Calculated properties

Task: estimate the HSE06 on r2SCAN geometries result for an O atom (bonded to 3 In and 1 Ga; 3.68 Å from the defect) at interstitial H (charge -1; as a hydroxyl; nearest metals Ga at 2.4 Å, In at 2.5 Å, In at 2.7 Å, In at 2.9 Å and In at 3.0 Å) in amorphous ternary oxide containing indium and gallium in a mole ratio of 2 to 1 (remark: such values missed their lab check; a learned potential made the glass; the structure isn't a minimum in HSE06; it may ionize in a larger cell; metals trap two of the electrons, and in HSE06 such forms are almost never as stable as charge +1).
Answer: quadrupole coupling C_Q of ¹⁷O 2.14 MHz

Q: What does DFT (r2SCAN) give for NbN (Fm-3m, cubic) (in uniaxial strain normal to (100), lateral lattice held) (remark: in r2SCAN the structure is unstable, or nearly so, even before it's strained)?
A: The distance between the Nb-N neighbours that the load stretches most (at 15% tensile strain) is 2.536 Å and the distance between the Nb-N neighbours that the load stretches most (at 18% tensile strain) is 2.603 Å.

Q: What does DFT (r2SCAN) give for AlN (F-43m) (in tension along [100], other stresses relaxed) (remark: past the first instability in r2SCAN)?
A: The volume change (at 52.5% tensile strain) is 42.9 %.

Q: What does hybrid DFT (HSE06) give for Al on Ga's site next to interstitial O in InGaZnO4 (P2/m) (with its cations ordered, net spin 0 μB at charge +2 and 1 μB at charge +1)?
A: The transition level above valence band (+2/+1) is 0.44 eV and the transition level below conduction band (+2/+1) is 2.58 eV.

Q: What does transition-state theory on r2SCAN+rVV10 give for the reaction Si-N + CH3OH → Si-OCH3 + H-N of one molecule with one Si-N bond in amorphous SiOCN containing 11 atomic percent hydrogen (modeled as Si40O40N18C10H14) (at one 1.72 Å bond picked for a low transition state, with the attacked Si bonded to 1 O and 3 N, and the leaving N to 1 H and 2 Si at angles of 116° and 116° to the bond) (remark: not checked against measurements; the glass is a bond-switching model; the attacked bond doesn't fully break; no tunnelling or back reaction)?
A: The log10 of the prefactor in s⁻¹ (including the zero-point term, 900 °C) is 13.2.

Task: estimate the hybrid DFT (HSE06) result for amorphous indium tin zinc oxide (In:Sn:Zn = 4:1:1 in atomic ratio) with interstitial hydrogen (150-atom sample no. 4) (remark: a learned potential made the glass; not checked against measurements; the RPA puts such levels lower in energy).
Answer: transition level below conduction band (+1/-1, between each charge's most stable site, counting only the hydride at -1) -1.37 eV

Q: What does hybrid DFT (HSE06) give for B substituting for Be (B(Be)) in bromellite (BeO) (net spin 0 μB at charge -3 and 1 μB at charge -4, in a metastable form at charge -4) (remark: the same atoms are lower as another defect; an unsure charge correction; such values missed their lab check)?
A: The relaxation energy (charge -3, from the geometry of charge -4) is 2.22 eV and the relaxation energy (charge -4, from the geometry of charge -3) is 1.90 eV.

Task: estimate the RPBE//rev-vdW-DF2 result for the reaction Ni(acac)2(g) + SiH3CH3(g) → NiSi(s) + 2 Hacac(g) + 1/5 CH2CCHCCH(g) + 8/5 H2(g) (Hacac: acetylacetone (enol), acac: acetylacetonate) (remark: this method missed its lab check, putting depositions too far uphill).
Answer: electronic reaction energy 0.05 eV, reaction free energy with each gas at 1 bar (200 °C) -1.29 eV, reaction free energy with each gas at 1 bar (300 °C) -1.54 eV and reaction free energy with each gas at 1 bar (400 °C) -1.78 eV

Q: What does DFT (r2SCAN) give for the O–O complex (O(i)–O(i)) in ordered Hf0.5Zr0.5O2 (Pc, monoclinic) (polar orthorhombic phase, Hf and Zr in alternate (001) planes, charge 0, at a 3-fold site of O, C1 symmetry, local vibrational mode: the highest of 2, mainly a stretch of O-O) (remark: the structure may be metastable in r2SCAN)?
A: The share of the mode's kinetic energy (on an O 1.45 Å from the defect's O) is 0.56 and the share of the mode's kinetic energy (on one of the defect's two O) is 0.41.

Task: estimate the r2SCAN on r2SCAN+rVV10 geometries result for a Cl atom (bonded to Mo, and to Hf of the surface; accepting an H bond from O) of intact adsorbed MoO2Cl2 on surface-hydroxylated m-HfO2(001) (7.6 OH_br/nm²) (coverage 0.95 per nm²).
Answer: Bader charge of Cl (ground state) -0.66 e, Bader charge of Cl (with the core hole, counting its charge) 0.03 e and adsorbate's gain of Bader electrons with the core hole (which overstates the charge transfer) 0.19

Task: estimate the RPBE on r2SCAN geometries result for the Cd interstitial (Cd(i)) in IrSi (Pnma, orthorhombic) (remark: not checked against measurements; it pushes an atom of Ir off its site).
Answer: solution energy (against bulk Cd) 3.35 eV

Q: What does transition-state theory on RPBE give for a single W adatom on one pseudomorphic layer of Ir grown on Cu(111) (remark: not checked against measurements; the adatom is metastable, as it's lower once it enters or rearranges the surface; the adatom is partly embedded, or the surface buckles under it; the added element's arrangement is assumed; the prefactor is assumed, and may be tenfold off)?
A: The rate per path of hopping in the easiest direction (25 °C) is 8600 s⁻¹, the rate per path of hopping in the easiest direction (100 °C) is 650000 s⁻¹, the rate per path of hopping in the easiest direction (250 °C) is 9.8e+07 s⁻¹ and the rate per path of hopping in the easiest direction (400 °C) is 1.7e+09 s⁻¹.

Q: What does r2SCAN with HSE06 band edges give for Ag substituting for B (Ag(B)) in Al7BN8 (Cm, monoclinic) (an ordered alloy, with the pure elements as reservoirs) (remark: not converged with the cell's size; not checked against measurements)?
A: The formation energy with Fermi level in mid gap is 3.46 eV and the most stable charge with Fermi level in mid gap is -2 e.

Task: estimate the detailed balance with unit sticking on r2SCAN+rVV10//rev-vdW-DF2 result for Al/Ru-terminated RuAl(110) with adsorbed Al(C2H5)Cl2 (remark: the same calculation in rev-vdW-DF2 missed its lab check on binding energies; the slab's lower magnetic state isn't used).
Answer: log10 of the desorption rate constant in s⁻¹ (200 °C) -10.1, log10 of the desorption rate constant in s⁻¹ (300 °C) -5.2 and log10 of the desorption rate constant in s⁻¹ (400 °C) -1.8

Q: What does LAK on r2SCAN geometries give for an H atom (neighbours Zn at 1.60 Å (which has 3 O), In at 2.25 Å (4 O); nearest O at 2.68 and 2.77 Å) at an O vacancy holding one H (charge -1; as H on metal; the missing O was bonded to 2 In and 2 Zn; nearest metals Zn at 1.7 Å, In at 2.2 Å, Zn at 2.3 Å, In at 2.6 Å and Zn at 3.7 Å) in amorphous multicomponent oxide with In, Ga and Zn cations in a mole ratio of 3:1:1 (remark: such values missed their lab check, which had only other elements; a learned potential made the glass; it may ionize in a larger cell; metals trap two of the electrons, and in HSE06 such forms are almost never as stable as charge +1)?
A: The quadrupole coupling C_Q of ²H is 0.074 MHz and the field-gradient asymmetry η is 0.05.

Task: estimate the ωB97M-V//ωB97X-D3(BJ) result for the gas-phase protolysis TiBr4 + PH3 → Ti(PH2)Br3 + HBr (remark: this method missed its lab check on activation energies).
Answer: activation enthalpy at 298 K (from separated reactants, singlet path) 150.9 kJ/mol

Q: What does RPBE on r2SCAN geometries give for an excess La atom in non-crystalline Ru72B28 (relaxed from the largest voids, mean over sites) (remark: not checked against measurements; a learned potential made the glass; some hops end in hardly any well; other atoms move most in some hops)?
A: The solution energy at the easiest hop's saddle (against bulk La) is 3.23 eV.

Task: estimate the DFT (LDA) result for an antiparallel bilayer of H-WTe2 on SnS2 in AbC BaB stacking (sites lettered from the bottom, anions in capitals, strained to a common lattice) (remark: not checked against measurements; rough, as the gap is nearly or fully closed).
Answer: valence band maximum relative to the vacuum above -5.038 eV and conduction band minimum relative to the vacuum above -5.047 eV

Task: estimate the DFT (r2SCAN) result for interstitial H in amorphous Sn-Zn-O with an Sn/Zn atomic ratio of 1/2 (charge -1, with H bonded to Zn at 1.63 Å, Zn at 1.78 Å, and 2.45 Å from the nearest O) (remark: a learned potential made the glass; this method's wavenumbers just missed their lab check).
Answer: highest harmonic wavenumber of H 1585 cm-1 and Bader charge of H -0.45 e

Task: estimate the PBEsol on r2SCAN geometries result for Ni substituting for W (Ni(W)) in W2N (I41/amd, tetragonal) (remark: not checked against measurements; the host's order may not be its lowest).
Answer: solution energy (against bulk Ni and bulk W) 0.19 eV

Q: What does RPBE//r2SCAN+rVV10 give for the reaction O-ZrCl3* + H2O → O-ZrCl2(OH)* + HCl (co-reactant's ligand exchange; following O-H* + ZrCl4 → O-ZrCl3* + HCl; the grafted Zr is bonded to one O and two OH of the surface) on hydroxyl-terminated hexagonal La2O3(0001) with a surface OH density of 10.0 nm⁻² (1.20 nm² cell) (remark: not checked against measurements)?
A: The adsorption energy before reaction (negative if bound) is -0.40 eV, the reaction energy (from the separated reactants to the separated products) is 0.55 eV, the reaction energy (from the separated reactants to the adsorbed products, before desorption) is 0.47 eV and the desorption energy of the gaseous product is 0.08 eV.

Task: estimate the HSE06 ΔSCF on r2SCAN+rVV10 geometries result for an O atom (bonded to H and C; donating an H bond to O) of intact adsorbed acetic acid on fluorinated w-ZnO(10-10), 11.9 F nm⁻² (coverage 0.75 per nm²) (remark: not checked against measurements; the surface is metastable, as it has a lower form).
Answer: core-level O 1s binding-energy shift (relative to O bonded to H and C in gaseous AcOH) -0.66 eV

Q: What does hybrid DFT (HSE06) give for the Al–vacancy complex (Al(Ga)–V(O)) in monoclinic Ga2O3 (on the Ga site with 6 O neighbours at a mean 2.00 Å and the O site with 4 Ga neighbours at a mean 2.01 Å, net spin 0 μB at charge +2 and 1 μB at charge +1, in a metastable form at charge +1) (remark: one charge is never the lowest (negative U); it has rearranged away from the named sites; the pair isn't bound at some charges)?
A: The mass-weighted displacement ΔQ between the charge states (+2/+1) is 2.83 amu^½ Å and the largest displacement of an atom between the charge states (+2/+1) is 0.16 Å.

Q: What does DFT (r2SCAN) give for a single added water, H₂O or 2OH, in amorphous In–Ga–O (In:Ga = 3:1 at.) (at a site beside a void where it rests at charge 0 as two hydroxyls, with O bonded to Ga at 2.17 Å, In at 2.21 Å, In at 2.29 Å, and O bonded to In at 2.16 Å, In at 2.19 Å, In at 2.35 Å) (remark: a learned potential made the glass; not checked against measurements, and a related check on crystals missed; one site in one model)?
A: The energy as two hydroxyls less that as the whole molecule is -1.38 eV.

Q: What does DD-r2SCAN give for the As–Cl complex (As(Si)–Cl(i)) in diamond cubic Si (Fd-3m, cubic) (net spin 0 μB at charge +2 and 1 μB at charge +1) (remark: one charge is never the lowest (negative U); the pair isn't bound at some charges; such values missed their lab check)?
A: The vertical emission energy if radiative (electron capture at charge +2) is 0.44 eV, the vertical photoionization energy (electron release from charge +1) is 0.87 eV, the vertical emission energy if radiative (hole capture at charge +1) is 0.28 eV and the vertical photoionization energy (hole release from charge +2) is 0.71 eV.

Task: estimate the rev-vdW-DF2 result for the reaction Ru(tmm)(CO)3* → Ru(CO)3* + tmm* on Ru(10-15) precovered with 11.8 H per nm² (1.69 nm² cell, tmm: trimethylenemethane) (remark: this method missed its lab check on clean surfaces' barriers).
Answer: energy of the transition state relative to the gas-phase reactant -2.68 eV

Task: estimate the DFT (r2SCAN) result for the Pt interstitial (Pt(i)) in TaN (P-62m, hexagonal) (remark: not checked against measurements; may not be converged with the cell's size; it pushes an atom of N off its site).
Answer: solution energy (against bulk Pt) 7.78 eV

Task: estimate the result of a mean-field microkinetic model on RPBE//rev-vdW-DF2 (worse than guessing on published processes) for thermal ALD of Pt on Pt(111) from PtF6, then Al(CH3)3 (doses: 10 Pa for 2 s then 100 Pa for 10 s, with 5 s purges) (remark: this model missed its lab check; saturation is unsure, as dense layers rebuild the surface; no growth of Pt, with solid C favoured; that may be false, as this functional puts deposition too far uphill).
Answer: net Pt growth per cycle (100 °C) 0.00 atoms/nm², net Pt growth per cycle (200 °C) 0.00 atoms/nm², net Pt growth per cycle (300 °C) 0.00 atoms/nm² and net Pt growth per cycle (400 °C) 0.00 atoms/nm²

Task: estimate the hybrid DFT (HSE06) result for an oxygen–yttrium divacancy (V(O)–V(Y)) in bixbyite Y2O3 (charge -2, spin 1/2, on the Y site with 6 O at a mean 2.28 Å, about C1 symmetry, nucleus: O with 4 Y at 2.23 to 2.38 Å, 2.25 Å from the atom with the most spin) (remark: the sign means little, as η is near 1).
Answer: quadrupole coupling eQVzz/h of ¹⁷O -0.79 MHz and field-gradient asymmetry η 0.92

Task: estimate the collision theory for hard spheres 5 Å across result for the gas-phase abstraction Ru(C2H5)Cp(CO)2 + F → Ru(CH3CH)Cp(CO)2 + HF (remark: not checked against measurements; no saddle was found, and the real rate may be far lower).
Answer: log10 of an upper bound on the rate constant in cm³ molecule⁻¹ s⁻¹ (100 °C, high-pressure limit) -9.3, log10 of an upper bound on the rate constant in cm³ molecule⁻¹ s⁻¹ (200 °C, high-pressure limit) -9.2, log10 of an upper bound on the rate constant in cm³ molecule⁻¹ s⁻¹ (300 °C, high-pressure limit) -9.2 and log10 of an upper bound on the rate constant in cm³ molecule⁻¹ s⁻¹ (400 °C, high-pressure limit) -9.2

Task: estimate the r2SCAN+rVV10 result for Sr/Mo co-substituted Pca2₁ HfO2 (Sr on 3.12% of cation sites, Mo on 3.12% of cation sites) (stress-free, one quasi-random Hf30SrMoO64 cell).
Answer: effective coordination number of Sr 6.8, mean bond length of Sr 2.376 Å, effective coordination number of Hf 6.7, mean bond length of Hf 2.129 Å, effective coordination number of Mo 6.0 and mean bond length of Mo 1.964 Å

Q: What does ωB97M-V/SMD//B3LYP-D4 give for the oxidation of the In–As bond in the InAs cluster model In(OH)2(H2O)-AsH2 by Cl2 in aqueous solution (3 further explicit waters, etchant at 1 mol/L, multistep oxidation) (remark: this method missed its lab check; another path, with a much lower barrier, may be taken instead; rough, as its top isn't a saddle; the metal has fewer neighbors than in many solids, so may react far more easily than its film; the metal may hold too few waters; ωB97M-V's barriers on metals are below measured ones)?
A: The Gibbs energy barrier at 25 °C (largest rise from the reactants or any minimum reached first) is 5.9 kJ/mol and the log10 of the Eyring rate per bond in s⁻¹ (25 °C, 1 mol/L of etchant) is 11.8.